Calculated properties

* Cd4SnS2Se3 (R-3m, #166): WC mean density of states in a window of roughly ±0.2 eV centred on EF 0.120 states/eV per atom
* Ti6CoPt (I4/mmm, #139), -2% (001) biaxial strain: r2SCAN (remark: doubtful: the average over energy may be far from the value at the Fermi level itself, and can even change the other way) mean density of states in a window of roughly ±0.2 eV centred on EF 1.148 states/eV per atom
* Ta6CuP2 (P-62m, #189): TM mean density of states in a window of roughly ±0.2 eV centred on EF 0.712 states/eV per atom
* Sn2Se3 (R-3): PBEsol mean density of states in a window of roughly ±0.2 eV centred on EF 0.328 states/eV per atom
* Ca2Co2N3 (C2/m, #12), at 5 GPa: PBEsol mean density of states in a window of roughly ±0.2 eV centred on EF 0.754 states/eV per atom, largest local spin magnetic moment μ_spin 0.037 μB, DOS spin polarization near EF -4.78 %
* Zr3Se2Te4 (P-3m1, #164): r²SCAN+D3(BJ) mean density of states in a window of roughly ±0.2 eV centred on EF 0.242 states/eV per atom
* WTaMoCo5 (Cm, #8), at the lattice parameters of WTaMoRu5: PBEsol mean density of states in a window of roughly ±0.2 eV centred on EF 1.223 states/eV per atom, DOS spin polarization near EF 6.96 %, largest local spin magnetic moment μ_spin 0.460 μB
* Mo3Ru3AgAl (Pmm2, #25), [010], [001] shear strain component = +4.5%: WC mean density of states in a window of roughly ±0.2 eV centred on EF 0.951 states/eV per atom
* Sc2Cu6Ge (C2/m, #12), uniaxial [100] strain of +3%: PBEsol mean density of states in a window of roughly ±0.2 eV centred on EF 0.474 states/eV per atom, tension-positive uniaxial stress 0.858 GPa
* Fe6Sc2N (P4/mmm, #123): r2SCAN mean density of states in a window of roughly ±0.2 eV centred on EF 0.478 states/eV per atom, DOS spin polarization near EF -60.80 %, largest local spin magnetic moment μ_spin 2.539 μB
* V2WMn2 (R-3m, #166): r2SCAN (remark: doubtful: a missing or small moment may come from starting with too little spin, or none) mean density of states in a window of roughly ±0.2 eV centred on EF 0.813 states/eV per atom
* Sc3Ni2Ag (P4/mmm, #123): r2SCAN mean density of states in a window of roughly ±0.2 eV centred on EF 0.663 states/eV per atom, Hill-averaged shear modulus GH 40.41 GPa, E_VRH 107.3 GPa, elastic stiffness coefficient c11 154.5 GPa, elastic stiffness coefficient c12 82.33 GPa, elastic stiffness coefficient c13 77.74 GPa
* η-AuSn4 (Ccce, #68): PBEsol (remark: doubtful: the k-mesh, or the interpolation on it, may be too coarse) mean density of states in a window of roughly ±0.2 eV centred on EF 0.423 states/eV per atom
* tetragonal Mo2B (I4/mcm), +1% biaxial strain in the (001) plane: LDA mean density of states in a window of roughly ±0.2 eV centred on EF 0.746 states/eV per atom
* La2Au4Zn2AlGa (C222, #21), [100], [010] shear strain component = +5.4%: r²SCAN+SOC (remark: doubtful: the k-mesh, or the interpolation on it, may be too coarse) mean density of states in a window of roughly ±0.2 eV centred on EF 0.598 states/eV per atom
* SnGe2STe2 (P-3m1, #164), at 2 GPa: LDA (remark: doubtful) mean density of states in a window of roughly ±0.2 eV centred on EF 0.042 states/eV per atom
* 2H-niobium diselenide: LDA mean density of states in a window of roughly ±0.2 eV centred on EF 0.933 states/eV per atom
* Pt3Sn (Pmmn, #59), at the lattice parameters of Ni3Sn: BLYP mean density of states in a window of roughly ±0.2 eV centred on EF 0.302 states/eV per atom
* TiNbN2 (P4/mmm, #123), -0.8% (001) biaxial strain: LDA mean density of states in a window of roughly ±0.2 eV centred on EF 0.468 states/eV per atom, mean magnitude of the group velocity on the Fermi surface 7.745 10⁵ m/s, average in-plane stress (σxx + σyy)/2 (tensile > 0) -6.759 GPa
* Ca5Au4Mg (P4/mmm, #123), ε = +2.4% along [001], all other strain components zero: r2SCAN mean density of states in a window of roughly ±0.2 eV centred on EF 0.679 states/eV per atom, energy relative to the unstrained structure 2.238 meV per atom, tension-positive uniaxial stress 1.184 GPa
* Au3Sn (Fm-3m, #225): LDA mean density of states in a window of roughly ±0.2 eV centred on EF 0.207 states/eV per atom
* V2S3Se (P3m1, #156): vdW-DF-cx mean density of states in a window of roughly ±0.2 eV centred on EF 0.549 states/eV per atom, DOS spin polarization near EF -41.07 %, largest local spin magnetic moment μ_spin 0.814 μB
* InGaP2 (Pmm2): HSE06 mean density of states in a window of roughly ±0.2 eV centred on EF 0.290 states/eV per atom, mean magnitude of the group velocity on the Fermi surface 13.75 10⁵ m/s
* W2CoNiSi2 (R-3m): PBEsol mean density of states in a window of roughly ±0.2 eV centred on EF 0.744 states/eV per atom